Simulation summary

FePd3Cu [Cmcm, orthorhombic] | EAM (force field) | V/N 13.7 Å³/atom
BaSrCl4 [R-3m] | r²SCAN | V/N 30.7 Å³/atom
InGa4As4Sb [Imm2, orthorhombic] | r²SCAN | V/N 25.0 Å³/atom
PbCdSn2Te4 [C2/m, monoclinic] | r²SCAN | V/N 32.0 Å³/atom